{"formula": "trigonal Ga5AlN6", "sg": "P31m", "xc": "r²SCAN", "length of lattice vector a [Å]": 5.497, "lattice constant c [Å]": 5.161, "density ρ [g/cm^3]": 5.651, "average nearest-neighbor distance [Å]": 1.923, "minimum nearest-neighbour distance [Å]": 1.888}
{"formula": "orthorhombic Bi2SeS2", "sg": "Pnma", "xc": "GGA-PBEsol", "bulk modulus K [GPa]": 38}
{"formula": "ZrTiNbN3", "sg": "Imm2", "case": "(010) surface, 8.8 Å film", "xc": "r²SCAN", "electronic DOS in a window of about ±0.2 eV centered on the Fermi energy [states/eV per atom]": 0.420}
{"formula": "TaNbTc2", "case": "(110)-oriented film, approximately 9 Å thick, with Ti on the outermost Ta sites", "xc": "GGA-PBE", "work function φ [eV]": 4.4}
{"formula": "monoclinic TiPt3SSe7", "sg": "Pm", "case": "point defect S(Pt)[0] (next to 2 S and 4 Se), 24-atom supercell, elemental reference states", "xc": "r2SCAN+rVV10", "remark": "doubtful: it includes the strain energy of another functional's geometry", "ΔE_f [eV]": 2.4}
{"formula": "ε-Ti2N", "sg": "P4_2/mnm", "case": "point defect N(i)[0], 24-atom host supercell, Ti-rich regime", "xc": "GGA-PBE", "ΔE_f [eV]": 2.6}
{"formula": "rhombohedral Hf3VN4", "sg": "R-3m", "case": "point defect Zr(Hf) (site 1 of 2), x_Zr = 16.7%", "xc": "GGA-PBEsol", "electronic DOS in a window of about ±0.4 eV centered on the Fermi energy [states/eV per atom]": 0.454}
{"formula": "B2 TiRu", "sg": "Pm-3m", "case": "(1 1 0) slab, 8.7 Å thick", "xc": "GGA-PBE", "electronic DOS in a window of about ±0.2 eV centered on the Fermi energy [states/eV per atom]": 0.738}
{"formula": "monoclinic InGaBAlP4", "sg": "Pm", "xc": "SCAN", "remark": "doubtful: it includes the strain energy of another functional's geometry", "E_f [eV atom⁻¹]": -0.3}
{"formula": "orthorhombic Cs2S3", "sg": "Cmc2_1", "case": "(1 0 0) slab, 3.9 Å thick", "xc": "GGA-PBE", "average nearest-neighbor distance [Å]": 2.562, "slab thickness d between the centres of the outermost atoms [Å]": 3.388, "minimum nearest-neighbour distance [Å]": 2.086}
{"formula": "M'-YTaO4", "case": "(0 1 0) slab, 5.4 Å thick", "xc": "GGA-PBE", "remark": "doubtful: it includes the strain energy of another functional's geometry", "surface energy σ [J/m^2]": 0.6}
{"formula": "orthorhombic MgCl2", "sg": "Pmma", "case": "2D slab, N = 3 layers", "xc": "HSE", "calculated minimum vertical band gap [eV]": 5.882, "expt.": "bulk MgCl2 (R-3m): band gap = 9.2 eV"}
{"formula": "β-BiI", "sg": "C2/m", "case": "Te substituting for I (site 1 of 2), 1 in 12", "xc": "PBE+D3(BJ)", "remark": "doubtful", "substitution energy E_sub [eV]": 1.2}
{"formula": "monoclinic Al6P5As", "sg": "Pm", "case": "point defect v(Al)[0] (site 2 of 6), 24-atom supercell", "xc": "RPBE", "remark": "doubtful: the moment doesn't fit the electron count, so bands are partly filled on this k-mesh", "net magnetic moment of the simulation cell (spin only) [μ_B]": 0.662, "maximum local spin moment [μ_B]": 0.312}
{"formula": "tetragonal Ca2CrMoO8", "sg": "I-4m2", "xc": "MACE-MPA-0 (machine-learned potential)", "bulk modulus K [GPa]": 69}
{"formula": "Ge3N4", "sg": "P31c", "case": "neutral H interstitial, 28-atom cell, N-rich", "xc": "GGA-PBE", "ΔE_f [eV]": 1.6}
{"formula": "rhombohedral K2ClBr", "sg": "R-3m", "case": "(11-20) slab, 4.6 Å thick", "xc": "GGA-PBE", "electron affinity χ [eV]": 1.6}
{"formula": "monoclinic MgCd4ZnS6", "sg": "Pm", "xc": "MACE-MPA-0 (machine-learned potential)", "bulk modulus K [GPa]": 54}
{"formula": "monoclinic Sc3InN4", "sg": "C2/m", "case": "point defect v(Sc)[0] (site 2 of 4), 32-atom supercell, elemental reference states", "xc": "r2SCAN+D3(BJ)-ATM", "remark": "doubtful: it includes the strain energy of another functional's geometry", "ΔE_f [eV]": 10.1}
{"formula": "trigonal CdHgS2", "sg": "P3m1", "case": "point defect P(S) (next to 1 Cd and 3 Hg), 1/18 substitution", "xc": "PET-OMat-S (machine-learned potential)", "substitution energy E_sub [eV]": 1.2}
{"formula": "P2-NaCoO2", "case": "point defect v(Na)[0], 32-atom supercell", "xc": "TPSS", "net magnetic moment of the simulation cell (spin only) [μ_B]": 1, "maximum local spin moment [μ_B]": 0.116}
{"formula": "B1 HfC", "case": "point defect W(Hf), 1/16 substitution", "xc": "GGA-PBE", "electronic DOS in a window of about ±0.4 eV centered on the Fermi energy [states/eV per atom]": 0.187}
{"formula": "trigonal AlBCO", "sg": "P3m1", "case": "2D slab, number of layers: 1", "xc": "rev-vdW-DF2", "calculated band gap E_g [eV]": 1.4}
{"formula": "trigonal ZrSSe", "sg": "P3m1", "case": "point defect S(Se)[0], 27-atom supercell, elemental reference states", "xc": "PW91", "remark": "doubtful: it includes the strain energy of another functional's geometry", "ΔE_f [eV]": -0.4}
{"formula": "monoclinic FeCo2Pt", "sg": "C2/m", "xc": "r²SCAN", "electronic DOS in a window of about ±0.2 eV centered on the Fermi energy [states/eV per atom]": 0.821, "average v_F [10⁵ m/s]": 3.387, "DOS spin polarization near E_F [%]": -67.75, "maximum local spin moment [μ_B]": 2.910}
{"formula": "monoclinic Sb4SeTe5", "sg": "C2/m", "xc": "r2SCAN+D3(BJ)", "average interlayer spacing [Å]": 10.26}
{"formula": "Ge3Si7", "sg": "Imm2", "xc": "GGA-PBE", "length of lattice vector a [Å]": 3.923, "unit-cell parameter b [Å]": 19.60, "lattice constant c [Å]": 5.546, "density ρ [g/cm^3]": 3.228, "average nearest-neighbor distance [Å]": 2.380, "average bond length from Ge to its 4 closest atoms [Å]": 2.421}
{"formula": "monoclinic Hf2TiSe6", "sg": "C2/m", "case": "2D slab, N = 2 layers", "xc": "r2SCAN+D3(BJ)", "VBM depth below vacuum [eV]": 5.7}
{"formula": "ZrTiSi4", "sg": "Amm2", "case": "(010) surface, 3.6 Å film", "xc": "GGA-PBEsol", "work function φ [eV]": 4.4}
{"formula": "trigonal SnSeTe", "sg": "P3m1", "case": "(11-20) slab, 6.2 Å thick", "xc": "GGA-PBEsol", "work function φ [eV]": 5.0}
{"formula": "cubic Be3P2", "sg": "Ia-3", "case": "point defect Mg(Be), 1/24 substitution", "xc": "LDA", "remark": "doubtful: it includes the strain energy of another functional's geometry", "substitution energy E_sub [eV]": -0.1}
{"formula": "rhombohedral InGa3Sb4", "sg": "R3m", "case": "(11-20) slab, 4.5 Å thick", "xc": "PET-MAD-S 1.6 (machine-learned potential)", "surface energy σ [J/m^2]": 0.4}